Simulation summary

With PBEsol+DMFT, we obtain for AlNiRuMn in No. 216 a largest lasting moment of a d shell in the paramagnet of 3.395 μB and a largest instantaneous moment of a d shell of 3.594 μB.
Calculations on LaMg4Ca3 in No. 123 with PBEsol yield a density of states within about 0.2 eV of the Fermi level of 1.035 states/eV per atom, a shear modulus (Hill average) of 10.72 GPa, a Young's modulus (Hill average) of 28.51 GPa, an elastic constant C11 of 31.10 GPa, an elastic constant C12 of 28.26 GPa and an elastic constant C13 of 25.87 GPa.
With r2SCAN, we obtain for H substituting for O (4-fold site) in Ba2UCuO6 in I4/m (1 in 18) a substitution energy of 3.54 eV.
With HSE06, we obtain for BaMnAl3 in Pm-3m (remark: doubtful) a density of states within about 0.4 eV of the Fermi level of 0.272 states/eV per atom.
With PET-MAD-S 1.6+D3(BJ) (machine-learned potential), we obtain for Zn2Si2PSb3 in No. 5 a shear modulus (Hill average) of 36.57 GPa, a Young's modulus (Hill average) of 91.67 GPa, a highest zone-centre vibration of the computed cell of 433.4 cm⁻¹, a Poisson's ratio (Hill average) of 0.253, a longitudinal speed of sound in a polycrystal of 4.745 km/s and a transverse speed of sound in a polycrystal of 2.728 km/s.
With r2SCAN, we obtain for a Ge substitutional on Ga in GaSc3CN in No. 164 (sublattice concentration 1/6) a substitution energy of -0.51 eV.
Calculations on CrSi in P4/nmm with vdW-DF-cx yield a density of states within about 0.4 eV of the Fermi level of 0.472 states/eV per atom.
With HSE06, we obtain for the neutral F interstitial in Sn2GeSiO8 in No. 44 (supercell size: 36 atoms) a largest shift of a host atom of 1.315 Å.
Calculations on Zn4La in No. 63 with PBEsol yield a density of states within about 0.4 eV of the Fermi level of 0.599 states/eV per atom.
Calculations on Ca6SeTe5 in No. 12 with PET-OMat-S (machine-learned potential) yield an energy of formation of -1.71 eV per atom.
Calculations on a S substitutional on O (site 4 of 4) in ZnK2Si2O6 in No. 20 (sublattice concentration 1/24) with r2SCAN (remark: doubtful: the cell isn't fully relaxed) yield a substitution energy of 2.74 eV.
Calculations on the (11-20) facet of Bi2Sr3 in No. 164 (film 14.1 angstroms in thickness) with HSE06 yield an electron affinity of 2.97 eV.
Calculations on ScKSeTe in No. 160 with LDA (remark: doubtful: it includes the strain energy of another functional's geometry) yield an energy of formation of -1.45 eV per atom.
Calculations on GaNiIrMg in No. 216 with HSE12 yield a density of states within about 0.4 eV of the Fermi level of 0.295 states/eV per atom.
With HSE06, we obtain for ZnNiBe6 in No. 166 (remark: doubtful: it includes the strain energy of another functional's geometry) an energy of formation of -0.06 eV per atom.
With PBEsol, we obtain for a Ti substitutional on Zn in stannite-type ZnCu2SiTe4 (sublattice concentration 1/5) (remark: doubtful: the moment doesn't fit the electron count, so bands are partly filled on this k-mesh) a net spin moment of the cell of 1.249 μB and a largest spin moment on one atom of 1.057 μB.